Formula, Space group, Method, Remark, Result
Ti3W3Al2C4, P3m1, PET-MAD-S 1.6 (machine-learned potential), without LO-TO splitting, highest zone-center phonon frequency 662 cm-1
ordered RbMg0.5Cd0.5F3, "Fm-3m, #225", GGA-PBEsol, -, lowest optical phonon at the zone centre (negative if imaginary) 69.59 cm⁻¹; mean electronic relative permittivity 2.325; mean lattice thermal conductivity at 300 K 1.872 W/(m K); mean lattice thermal conductivity at 300 K with a single isotope of each element 1.879 W/(m K); long-wavelength refractive index (mean over directions) 1.525; birefringence (extraordinary less ordinary index) 0.000